Calculations on In₃AlGa₂Se₆ (Cm) with PBE+D3(BJ) yield a volume of 24 Å³/atom.

With PET-MAD-S 1.6 (machine-learned potential), we obtain for AuCuCd₂Pb₂ (F222) a volume of 22 Å³/atom.